Computed values

| Compound | Space group | Case | Functional | Remark | Result |
|---|---|---|---|---|---|
| calcium platinum phosphide (CaPtP) | P-6m2 | (11-20) face, film thickness 4.0 Å | r2SCAN+D3(BJ)+SOC | doubtful: it includes the strain energy of another functional's geometry | γ_surf 1.39 J m-2 |
| Ni-Cu compound Ni2Cu13 | P-1 | (100) face, film thickness 8.1 Å | SOGGA | - | work function Φ 4.60 eV |
| Sc6HfZrO2 | Cm | - | MACE-MPA-0 (machine-learned potential) | - | isotropic aggregate V_S 3.084 km/s; elastic Debye temperature θ_D 382.9 K |
| cesium rubidium palladium hydride (CsRbPdH4) | P-4n2 | - | WC | - | calculated energy gap 3.11 eV |
| Nb3Ni5Sb5 | P1 | Mn substituting for Nb (site 1 of 2), 1 in 6 | MS-B86bl | doubtful: the moment doesn't fit the electron count, so bands are partly filled on this k-mesh | calculated energy gap between occupied and unoccupied states 0.000 eV |
| bismuth(III) selenide (Bi2Se3) | P-1 | neutral bismuth vacancy defect (v_Bi) (site 2 of 2), 30-site supercell, μ_Bi at the Bi-rich limit | DFT-PBEsol | - | E_f 3.70 eV |
| cesium nickel arsenide (CsNiAs) | P-1 | - | r2SCAN+rVV10 | - | DOS near E_F (about ±0.4 eV) 0.577 states/eV per atom |
| Y-Rh-Au-In compound Y3Rh2AuIn3 | P-62m | - | DFT-HSE06 | doubtful: it includes the strain energy of another functional's geometry | enthalpy of formation -0.88 eV/atom |
| magnesium cadmium mercury sulfide (MgCd3Hg3S7) | P1 | aluminum at the mercury position (Al_Hg) (site 1 of 3), on 1 of 6 sublattice sites | r2SCAN+D3(BJ)+SOC | doubtful: it includes the strain energy of another functional's geometry | substitutional energy -1.56 eV |
| Rb5CoTeO2 | P4/mmm | barium at the rubidium position (Ba_Rb) (10-fold site), on 1 of 20 sublattice sites | DFT-PBEsol | doubtful: the moment doesn't fit the electron count, so bands are partly filled on this k-mesh | cell spin magnetic moment 7.25 Bohr magnetons; maximum site-projected spin moment 1.662 Bohr magnetons |
| Ta-V-Fe compound Ta2VFe | Fm-3m | (110) face, film thickness 10.8 Å | DFT-HSE06 | - | calculated energy gap 0.00 eV |
| B8 aluminum arsenide | - | rhenium at the aluminum position (Re_Al), on 1 of 36 sublattice sites | BLYP | doubtful | DOS near E_F (about ±0.4 eV) 0.289 states/eV per atom |
| HCuOF | P21/c | neutral oxygen vacancy defect (v_O), 32-atom simulation cell | DFT-r2SCAN | - | cell spin magnetic moment 0.000 Bohr magnetons; maximum site-projected spin moment 0.719 Bohr magnetons |
| scandium zirconium nitride (Sc8ZrN6) | R-3 | - | DFT-PBEsol | - | DOS near E_F (about ±0.4 eV) 0.360 states/eV per atom |
| Cs2TcBr6 | - | (110) film, about 11 Å thick (on the ordered crystal's own axes), with I for the outermost Br | DFT-HSE06 | doubtful: the cells may be in different spin or electronic states, so their differences needn't come from the stated change | work function Φ 5.63 eV |
| RbLiSnBr5Cl | P1 | - | DFT-PBEsol | - | atomic volume 33.7 Å3/atom |